First-principles data

According to vdW-DF2, SiH2(NEt2)2 adsorbed on Ru(0001), with a full layer of H in fcc hollows (intact molecule, surface coverage 0.63 nm^-2) (remark: at best metastable, as a reacted form is lower in r2SCAN+rVV10) has a shortest bond from adsorbate Si to surface Ru of 2.49 Å.
According to r²SCAN+rVV10, Hf(OMe)4 adsorbed on Si0.5Ge0.5(100)-(2×1), with one H on each dimer atom (intact molecule, surface coverage 0.82 nm^-2) (remark: one random arrangement of the alloy; at best metastable, as a reacted form is lower in r2SCAN+rVV10) has a shortest nonbonded distance from adsorbate Hf to surface H of 2.87 Å, a largest change in Hf-O bond length on adsorption of 0.042 Å and a largest change in C-O bond length on adsorption of 0.019 Å.
At the r²SCAN ΔSCF level, an O atom (of a hydroxyl; neighbours Ga at 1.91 Å (which has 4 O), In at 2.08 Å (5 O); H at 0.989 Å; 0.99 Å from the defect) at interstitial H (charge +1; as a hydroxyl; nearest metals Ga at 2.4 Å, Ga at 2.5 Å, In at 2.7 Å, Ga at 2.8 Å and In at 3.5 Å) in low-density non-crystalline InGaZnO4 (mass density 5.53 g/cm³) (remark: a learned potential made the glass; without the cell's charged background, about 0.2 eV higher per unit of positive charge) shows a core-level O 1s binding-energy shift (relative to its element's mean in the defect-free film) of 1.64 eV.
According to PBEsol + non-self-consistent spin-orbit coupling on rescaled r²SCAN geometries, a free-standing 0.23 nm thick (110) film of Ta (Im-3m) (1 atomic layer, 300 K, current along [1-1-1]) (remark: not checked against measurements) has a ballistic conductance per width (Fermi level shifted by -0.2 eV) of 6.46 G₀/nm, a ballistic conductance per width (Fermi level shifted by -0.1 eV) of 4.90 G₀/nm, a ballistic conductance per width (Fermi level shifted by +0.1 eV) of 7.21 G₀/nm and a ballistic conductance per width (Fermi level shifted by +0.2 eV) of 7.26 G₀/nm.
At the PBEsol ΔSCF on r²SCAN+rVV10 geometries level, a C atom (bonded to 3 H and Al; one of 2 alike) of intact adsorbed AlMe2(OiPr) on a-Si3N4 with 4.3 NH2/nm² and 4.3 NH/nm² (0.86 nm⁻² coverage) (remark: its lab check passed, but had no case like this; one small patch, and a learned potential made the glass; the surface is metastable, as it has a lower form) shows a core-level C 1s binding energy (from the vacuum level of the adsorbate-free surface, calibrated to one measured line) of 287.51 eV.
According to PBEsol ΔSCF on r²SCAN+rVV10 geometries, an N atom (bonded to 2 C and Zr; one of 2 alike) of intact adsorbed Zr(NMe2)4 on HfO2(-111) (monoclinic, hydroxylated, 2.3 terminal OH nm⁻² + 2.3 bridging OH nm⁻²) (0.76 nm⁻² coverage) (remark: not checked against measurements; at best metastable, as a reacted form is lower) has a core-level N 1s binding-energy shift (relative to N bonded to 2 C and Zr in gaseous Zr(NMe2)4) of -0.17 eV.
At the transition-state theory on rev-vdW-DF2//r²SCAN+rVV10 level, trichloro(propyl)silane adsorbed on amorphous SiO2 surface bearing 4.1 OH groups per nm² (supercell area 1.45 nm², p_gas = 10 Pa) (remark: not checked against measurements; one patch of a glass that a learned potential made; the slab has a lower form) shows a log10 of the equilibrium fractional coverage by the intact molecule, ignoring reactions (250 °C) of -7.0.
According to r²SCAN+rVV10, SiMe3(OH) adsorbed on hydroxylated monoclinic ZrO2(-111), with 4.5 bridging OH per nm² (coverage 0.75 per nm², intact) (remark: at best metastable, as a reacted form is lower in r2SCAN+rVV10; a bond of the surface opens) has a deformation energy of the surface of 0.48 eV, a deformation energy of the adsorbate of 0.37 eV, an interaction energy of the deformed adsorbate and surface of -2.33 eV and a nonlocal dispersion term of the adsorption energy of -0.39 eV.
According to r²SCAN+rVV10, an S atom (bonded to 3 O and C) of intact adsorbed MeSO3H on amorphous Al2O3 with 7.2 OH per nm² (coverage 0.90 per nm²) (remark: one small patch, and a learned potential made the glass; the surface is metastable, as it has a lower form; at best metastable, as a reacted form is lower) has a shortest bond length S-O of 1.42 Å, a longest bond length S-O of 1.53 Å, a bond length S-C of 1.75 Å and a height above the adsorbate-free surface's top heavy atom of 1.2 Å.
At the r²SCAN ΔSCF on r²SCAN+rVV10 geometries level, a P atom (in Cl2OP; bonded to O and 2 Cl, and to Cu of the surface) of reacted POCl3 (split into Cl2OP (on Cu) and Cl (on Cu)) on pristine Cu(111) (1.14 nm⁻² coverage) (remark: not checked against measurements; other products may be lower) shows a core-level P 2p3/2 binding-energy shift (relative to P bonded to O and 3 Cl in gaseous POCl3, after adding the adsorbate-free surface's work function) of -4.31 eV, an initial-state part of the P 2p3/2 shift (relative to P bonded to O and 3 Cl in gaseous POCl3, after adding the adsorbate-free surface's work function) of -1.29 eV and a final-state (screening) part of the P 2p3/2 shift (relative to P bonded to O and 3 Cl in gaseous POCl3, after adding the adsorbate-free surface's work function) of -3.02 eV.
At the HSE06-D3(BJ)//r²SCAN+rVV10 level, the reaction H2(g) + Cl* → H* + HCl(g) (exchange with a surface group; the molecule's H atom bonds to the surface group's Cl atom, and the rest of the molecule stays on the surface) at a surface Ga atom on otherwise uncovered (11-20) surface of GaN (neighbouring N site occupied by H, cell area 1.14 nm²) (remark: not checked against measurements; the saddle covers only part of the step) shows an activation barrier (from the adsorbed state) of 1.32 eV, a transition-state energy (relative to the separated reactants) of 1.10 eV, a reverse barrier (from an intermediate) of 0.88 eV and an overall barrier (largest rise from any state to a later one, desorption included) of 1.41 eV.
According to ωB97M-V//ωB97X-D3(BJ), the gas-phase dissociation Zr(NMe2)2(OH)⁻ → Zr(NMe2)(OH) + NMe2⁻ (remark: not checked against measurements; a ground state's spin is unsure; spin-contaminated) has a dissociation energy at 0 K of 3.59 eV.
At the PBEsol ΔSCF on r²SCAN geometries level, Si on In's site next to a vacancy of O in bixbyite In2O3 (Ia-3) (charge +3, on the In site with 6 O at 2.13 to 2.23 Å, atom: O with 1 Si at 1.66 Å and 3 In at 2.38 to 2.43 Å, 1.7 Å from the defect) (remark: such values missed their lab check) shows a core-level O 1s binding-energy shift (relative to the perfect crystal) of 1.58 eV.
According to scalar-relativistic PBE0, the isolated neutral Mg–Os diatomic system (zero of energy at infinitely separated atoms, lowest electronic state obtained) (remark: not checked against measurements; lacks spin-orbit coupling, which matters here) has an interaction energy (1.5 Å apart) of 12.86 eV, an interaction energy (1.6 Å apart) of 8.474 eV, an interaction energy (1.8 Å apart) of 3.435 eV, an interaction energy (2 Å apart) of 0.769 eV, an interaction energy (2.2 Å apart) of -0.493 eV and an interaction energy (2.4 Å apart) of -0.950 eV.
According to r²SCAN-D4/SMD//B3LYP-D4 with no outer waters, the aqueous equilibrium [La(HO2)2(H2O)5]⁺ + HO2⁻ ⇌ [La(HO2)3(H2O)3] + 2 H2O (ligand, in any protonation state: peroxide) (remark: the same calculation in ωB97M-V/SMD missed its lab check; the method's mean absolute error on like measurements is 8.8 log units) has a log10 of the binding constant at 25 °C of 9.2.
At the HSE06 level, the carbon interstitial in CuAu-I GaAlAs2 (ordered phase of the alloy) (remark: a lower state may be missing; this method missed its lab check) shows a transition level above valence band (+1/0) of 0.43 eV and a transition level below conduction band (+1/0) of 1.42 eV.
At the RPBE//r²SCAN+rVV10 level, butylphosphonic acid adsorbed on bare W(110) surface (surface cell area 1.13 nm²) (remark: not checked against measurements) shows a molecular adsorption energy (negative if bound) of -0.50 eV.
According to r²SCAN, a random fcc Ir0.833Ru0.167 solid solution has a mean Bader charge of Ir of -0.07 e and a mean Bader charge of Ru of 0.33 e.
At the B2GP-PLYP-D3(BJ)//ωB97X-D3(BJ) level, the gas-phase dissociation HfCp(NH2)3 → Hf(NH2)3 + Cp (remark: not checked against measurements) shows a bond dissociation energy at 0 K of 4.50 eV.
At the r²SCAN-D4//ωB97X-D3(BJ) level, dissociative ionization of gaseous SbCl by electron impact to form Sb⁺ + Cl + 2 e⁻ (remark: not checked against measurements; an atom's spin-orbit lowering may be too small) shows a thermochemical threshold energy at 0 K of 12.09 eV.
According to harmonic transition-state theory on r²SCAN+rVV10//rev-vdW-DF2, the elementary step *SiClOC(CH3)(CHC(CH3)(O)) → *SiOC(CH3)(CHC(CH3)(O)) + *Cl on the Si termination of IrSi(011) (cell axes b < a < c) (remark: the same calculation in rev-vdW-DF2 missed its lab check on barriers) has a log10 of the forward rate constant in s⁻¹ (200 °C) of 8.1, a log10 of the forward rate constant in s⁻¹ (300 °C) of 8.9, a log10 of the forward rate constant in s⁻¹ (400 °C) of 9.5 and a log10 of the backward rate constant in s⁻¹ (300 °C, per site at unit coverages) of 12.3.
According to r²SCAN + spin-orbit coupling, CaAuSn (Imm2) (r2SCAN structure, axes a < b < c) has a ballistic conductance per area (across the (111) plane) of 0.269 ×10¹⁵ S/m².
At the r²SCAN+rVV10//rev-vdW-DF2 level, NH3* + Cl* → NH2* + HCl* on Ru/Si-terminated CsCl-type RuSi(110) (remark: the same calculation in rev-vdW-DF2 missed its lab check) shows an activation barrier from the separately adsorbed reactants of 1.34 eV.
According to r²SCAN-D4//PBE0-D3(BJ), the gas-phase reaction GaEtCl2 → GaCl2 + Et (remark: not checked against measurements) has a bond dissociation enthalpy at 298 K of 271.1 kJ/mol.
At the r²SCAN with a full core hole level, an O atom (neighbours Ga at 1.76 Å (which has 4 O), Ga at 1.80 Å (4 O)) in amorphous Ga2O3 (defect-free, quenched sample 3, 1 eV broadening, energy scale calibrated to ZnO's measured peak) (remark: not checked against measurements; a learned potential made the glass) shows a peak cross-section of the O K-edge absorption (1st of 4 peaks) of 0.96 Mb, a peak cross-section of the O K-edge absorption (2nd of 4 peaks) of 0.81 Mb, a peak cross-section of the O K-edge absorption (3rd of 4 peaks) of 0.42 Mb and a peak cross-section of the O K-edge absorption (4th of 4 peaks) of 0.42 Mb.
According to PBEsol, MgO in the rock-salt structure with Be occupying 4 of the 16 Mg sites in the cell (one quasi-random arrangement, film strained 0% biaxially in the (111) plane, P1 structure) (remark: not checked against measurements; for one orientation of the dopants) has a strain energy relative to the stress-free cell of 0.0 meV per formula unit and a mean in-plane stress (positive if tensile) of 0.0 GPa.
At the PBEsol ΔSCF on HSE06 geometries level, an O atom (bonded to 2 Si at 1.56 to 1.75 Å with an angle of 161°; 2.3 Å from the defect's centre; 4.9 Å into the amorphous SiO2 from the interface) at interstitial H (charge -1; 5.3 Å into the amorphous SiO2 from the interface) in a stack of SiO2 on Si(001) under 1.5% biaxial tension (remark: atoms' shifts narrowly missed their lab check; one small model of the interface) shows a core-level O 1s binding-energy shift (relative to the mean line inside the amorphous SiO2 without the defect) of -2.50 eV, an initial-state part of the O 1s shift (relative to the mean line inside the amorphous SiO2 without the defect) of -2.25 eV and a final-state (screening) part of the O 1s shift (relative to the mean line inside the amorphous SiO2 without the defect) of -0.25 eV.
At the optB88-vdW//rev-vdW-DF2 level, NO* on Pt(111) (remark: the same calculation in rev-vdW-DF2 missed its lab check on binding energies) shows a harmonic free energy of adsorption at 10 Pa (200 °C) of -0.73 eV, a harmonic free energy of adsorption at 10 Pa (300 °C) of -0.48 eV and a harmonic free energy of adsorption at 10 Pa (400 °C) of -0.23 eV.
At the r²SCAN level, wurtzite BeO with Zn on 41.7% of the cation sites (stress-free, one quasi-random Be28Zn20O48 cell, single domain) (remark: not checked against measurements) shows a piezoelectric constant e33 of 0.80 C/m², a piezoelectric constant e31 of -0.36 C/m², a piezoelectric constant e15 of -0.19 C/m² and a piezoelectric constant e31,f of a clamped film of -0.64 C/m².
At the r²SCAN level, aluminum-site boron in YAG (Y3Al5O12) (24d site, 4-fold O coordination, mean distance 1.77 Å) shows a distance from the B atom to its nearest neighbour, O (charge +1) of 1.49 Å and a displacement of the B atom from the lattice site (charge +1) of 0.16 Å.
At the HSE06 + Boltzmann transport with a constant mean free path level, orthorhombic Na3B20 (Cmmm) (r²SCAN geometry, c < a < b setting) (remark: not checked against measurements) shows a transverse orbital magnetoresistance Δρ/ρ (averaged over three axes, with field times mean free path at 100 T nm) of 1.8 %, a transverse orbital magnetoresistance Δρ/ρ (averaged over three axes, with field times mean free path at 1000 T nm) of 47 %, a longitudinal orbital magnetoresistance Δρ/ρ (averaged over three axes, with field times mean free path at 100 T nm) of 0.49 % and a longitudinal orbital magnetoresistance Δρ/ρ (averaged over three axes, with field times mean free path at 1000 T nm) of 9.6 %.
According to transition-state theory on RPBE//r²SCAN+rVV10, the reaction CH3* → CH2* + H* (decomposition of an adsorbed fragment; the group's H moves to a surface Si atom that is two bonds from its site, and its C atom bonds to a surface Si atom that is bonded to its site) at the two atoms of one dimer (Si-CH3 and Si-H) on Si(001)-(2×1) with no spectator adsorbates around the reaction site (2.36 nm² supercell) (remark: r2SCAN+rVV10 missed its lab check on barriers; a bare dimer is flat rather than buckled in some state; a state with two lone dangling bonds may have a lower, spin-polarized form) has a log10 of the rate constant of crossing the barrier in s⁻¹ (400 °C) of -2.2, a log10 of the rate constant of crossing the barrier in s⁻¹ (600 °C) of 1.3, a log10 of the rate constant of crossing the barrier in s⁻¹ (800 °C) of 3.5 and a log10 of the rate constant of crossing the barrier in s⁻¹ (1000 °C) of 5.0.